BaLa$_{2}$PdO$_{5}$ in P4/mbm, #127 by HSE -> calculated band-gap energy 4.27 eV
YMoO$_{3}$ in Pnma, #62 by r2SCAN+U -> Λ$_{50}$ (r2SCAN+U phonon BTE, 300 K) 2.8 nm, four-phonon contribution to the total scattering rate of heat-carrying phonons at 300 K (BTE, r2SCAN+U) 28.0 %
ScMg$_{2}$Rh$_{3}$ in P$\bar{3}$m1, #164 by r²SCAN -> modulus of rigidity 65 GPa, Young's modulus E 169 GPa
Fe$_{7}$Ni$_{2}$ in C2/m, #12 by r²SCAN -> largest site-resolved magnetic moment 2.98 Bohr magnetons, magnetization 2.37 T, abs(P(E$_{F}$)) 65 %, energy by which FM order is favored over the best competing order 133 meV per magnetic atom
Fe$_{4}$CoGe in P4/mmm, #123, double counting: fixed, bands: r2scan, kelvin: 600 by r2SCAN+DMFT at 600 K with a fixed double counting -> resistivity change with the assumed scattering rate scaled by 0.1 7 %, DMFT power factor in the paramagnetic state at 600 K 0.2 μW/(cm K²), paramagnetic DMFT electronic thermal conductivity at 600 K 12.7 W/(m K)
Sc3Sb2Se in Immm by Eliashberg theory (on r2SCAN's linear response, with PBEsol's spin-orbit correction) -> thermodynamic critical field H$_{c}$ at 0 K 0 mT
Sc$_{2}$GeTe$_{4}$ in C2/m, #12 by HSE -> calculated band-gap energy 1.44 eV
Cu2ZnSnTe2Se2 in P1, (111) surface by r2SCAN+rVV10 (remark: may be polar) -> surface energy σ 0.52 J/m²